First-principles data

Cu2MnAlSe4 (space group I-4, #82) | r²SCAN (remark: metallic, and in good metals electrons carry most of the heat) | bulk/shear modulus ratio: 3.50 | compressional wave velocity: 4.28 km/s | transverse sound velocity: 1.95 km/s | mean acoustic wave velocity: 2.19 km/s | θ_Debye: 233 K | theoretical minimum κL: 0.58 W m⁻¹ K⁻¹